First-principles data

- gas-phase reaction [Ge(NH2)2]2 → 2 Ge(NH2)2: a collision-limit estimate on PBE0-D3(BJ) (remark: not checked against measurements) log10 of an upper bound on the high-pressure rate constant in s⁻¹ (200 °C) 10.1, log10 of an upper bound on the high-pressure rate constant in s⁻¹ (300 °C) 11.7, log10 of an upper bound on the high-pressure rate constant in s⁻¹ (400 °C) 12.8
- the gas-phase reaction SiH(OMe)3 → Si(OMe)3 + H: a collision-limit estimate on CCSD(T)//PBE0-D3(BJ) (remark: not checked against measurements) log10 of an upper bound on the high-pressure rate constant in s⁻¹ (200 °C) -28.7, log10 of an upper bound on the high-pressure rate constant in s⁻¹ (300 °C) -20.8, log10 of an upper bound on the high-pressure rate constant in s⁻¹ (400 °C) -15.2
- the gas-phase reaction ZnFCl → ZnF + Cl: a collision-limit estimate on ωB97M(2)//PBE0-D3(BJ) (remark: not checked against measurements) log10 of an upper bound on the high-pressure rate constant in s⁻¹ (200 °C) -30.3, log10 of an upper bound on the high-pressure rate constant in s⁻¹ (300 °C) -22.1, log10 of an upper bound on the high-pressure rate constant in s⁻¹ (400 °C) -16.4
- gas-phase reaction SnHI3 → SnHI2 + I: a collision-limit estimate on ωB97M(2)//PBE0-D3(BJ) (remark: not checked against measurements) log10 of an upper bound on the high-pressure rate constant in s⁻¹ (200 °C) -9.8, log10 of an upper bound on the high-pressure rate constant in s⁻¹ (300 °C) -5.1, log10 of an upper bound on the high-pressure rate constant in s⁻¹ (400 °C) -1.7